Calculated properties

* Br5Cs2Mn (P4/mmm): r2SCAN+rVV10 equilibrium crystal shape (ECS) elongation 1, particle flatness (Wulff model) 1.03, dominant facet family's share of the equilibrium crystal shape (ECS) area 38 %, area-weighted mean surface energy from the Wulff construction 0.21 J/m², formation energy of a 5 nm nanoparticle -1.493 eV per atom, ECS sphericity 0.934
* cotunnite HfO2 (Pnma): r²SCAN ρ 11.76 g/cm3, energy above the lowest-energy combination of other phases 116 meV per atom, atomisation energy per atom 7.70 eV per atom [lab value: HfO2 (phase not stated): cohesive energy = 7.815 eV per atom (heats of formation); HfO2 (tetragonal, P42/nmc): density = 10.01 g/cm³ (high-temperature phase)]
* CaGaZn2 (Amm2): r²SCAN theoretical band-gap energy 0.00 eV
* Ga2SbSc5 (I4/mcm), (102) facet: r2SCAN+rVV10 surface energy 1.37 J/m²